Calculations on tetragonal MgIrAl₂ [P4/mmm, tetragonal] with r²SCAN+rVV10 yield a modulus of elasticity in shear of 45 GPa and a Young's modulus of elasticity of 118 GPa.
With r2SCAN meta-GGA, we obtain for orthorhombic Cu₇S₄ [Pnma, orthorhombic] an E_form of -0.24 eV/atom.